RPBE on rescaled PBEsol geometries run on Ru (space group P63/mmc), (4-1-30) surface, unreconstructed, terrace ending in a close pair of planes, vicinal to (10-10), second lowest-energy edge termination in PBEsol, whose least coordinated atom is Ru with 5 neighbours (remark: not checked against measurements) finished: E_vac − EF = 4.25 eV [experiment: Ru (hcp, P63/mmc): work function = 4.7 eV]